First-principles data

crystal; case; theory; remark; result
silicon dangling bond with three oxygen back bonds near the interface between SiO2 and Si(001) (model 4); d = 3.3 Å into a-SiO2 from interface 1, EF − EV(Si) = 0, H2-molecule chemical potential; HISS; "one site in one model; not checked against measurements"; "defect formation energy from the H-passivated site, charge state 0 2.04 eV; defect formation energy from the H-passivated site, charge state -1 4.57 eV"
C3≡Si• dangling bond near the SiO2/4H-SiC polar-face interfaces, model 3; 0.7 Å into the 4H-SiC from interface 1, the Si face, (0001), of 4H-SiC against SiO2, Fermi level at the VBM of 4H-SiC, against H2 molecules; HISS; "one site in one model; not checked against measurements"; "defect formation energy from the H-passivated site, charge state +1 -0.14 eV; defect formation energy from the H-passivated site, charge state 0 1.68 eV; defect formation energy from the H-passivated site, charge state -1 4.99 eV"